formula  symmetry  case  method  CBM depth below vacuum [eV]
PbCuF4  C2/m  (010) surface, 11.5 Å film  PBEsol  6.95